Simulation summary

fluorinated m-HfO2(-111) (18.3 F nm⁻²) after 2.3 nm⁻² O → 2 F exchanges, one impact of a neutral 25 eV Ar atom, projectile launched perpendicular to the surface, aimed to miss fluorine at height 1.0 Å by 1.32 Å and hafnium at depth 0.5 Å by 0.56 Å, 0 K substrate, negative depths lie above the highest host atom; r2SCAN molecular dynamics (remark: the total energy wasn't well conserved; one trajectory, not a mean); potential energy gain after 38.1 fs: 8.07 eV; potential energy gain after 47.1 fs: 5.69 eV; potential energy gain after 56 fs: 7.12 eV; potential energy gain after 64.8 fs: 7.94 eV; potential energy gain after 73.6 fs: 8.07 eV; potential energy gain after 114.3 fs: 8.02 eV